- InGa2Te2Se (Cm): PET-OMat-S+D3(BJ) (machine-learned potential) shear modulus (Hill average) 12.24 GPa, Young's modulus (Hill average) 31.12 GPa, Poisson's ratio (Hill average) 0.272
- WPd2Pt6 (Immm): EAM (force field) shear modulus (Hill average) 50.61 GPa, Young's modulus (Hill average) 142.3 GPa, highest zone-centre vibration of the computed cell 182.6 cm⁻¹, energy of mixing from WPt8 and WPd8 in the I4/mmm structure -10.55 meV/atom, Poisson's ratio (Hill average) 0.406, longitudinal speed of sound in a polycrystal 4.102 km/s
- ZrTiB (No. 8): SevenNet-l3i5 (machine-learned potential) shear modulus (Hill average) 47.85 GPa, Young's modulus (Hill average) 128.2 GPa, highest zone-centre vibration of the computed cell 673.0 cm⁻¹, energy of mixing from Zr2B and Ti2B in the C2/m structure 41.40 meV/atom, Poisson's ratio (Hill average) 0.339, longitudinal speed of sound in a polycrystal 5.974 km/s
- Sr2RhZn (No. 160): MACE-MPA-0 (machine-learned potential) shear modulus (Hill average) 11.13 GPa, Young's modulus (Hill average) 28.71 GPa, elastic constant C11 58.31 GPa, elastic constant C12 28.75 GPa, elastic constant C13 7.06 GPa, elastic constant C33 26.90 GPa
- ordered ZnGeSb1.5As0.5 (No. 5): PBEsol shear modulus (Hill average) 29.47 GPa, Young's modulus (Hill average) 75.12 GPa, highest zone-centre vibration of the computed cell 241.2 cm⁻¹, energy of mixing from ZnGeAs2 and ZnGeSb2 in the I-42d structure 10.75 meV/atom, Poisson's ratio (Hill average) 0.274, longitudinal speed of sound in a polycrystal 4.120 km/s
- AgAlS2 (P3m1): HSE06 shear modulus (Hill average) 34.55 GPa, Young's modulus (Hill average) 90.85 GPa, elastic constant C11 132.8 GPa, elastic constant C12 52.48 GPa, elastic constant C13 46.82 GPa, elastic constant C33 182.3 GPa
- Cu3SbTe2Se2 (No. 5): PET-OMAD-S (machine-learned potential) shear modulus (Hill average) 17.05 GPa, Young's modulus (Hill average) 46.70 GPa, highest zone-centre vibration of the computed cell 212.0 cm⁻¹, energy of mixing from Cu3SbSe4 and Cu3SbTe4 in the I-42m structure 1.752 meV/atom, Poisson's ratio (Hill average) 0.370, longitudinal speed of sound in a polycrystal 3.670 km/s
- AuSnSb (No. 61): PET-OMAD-S (machine-learned potential) shear modulus (Hill average) 21.25 GPa, Young's modulus (Hill average) 58.35 GPa, Poisson's ratio (Hill average) 0.373, longitudinal speed of sound in a polycrystal 3.272 km/s, transverse speed of sound in a polycrystal 1.472 km/s, elastic Debye temperature 169.7 K